Simulation summary

P-6m2 InSe(0001) on Fm-3m LiI(100); r²SCAN+rVV10 with HSE06 band edges; valence offset (film less substrate) 0.555 eV; conduction offset (film less substrate) -3.31 eV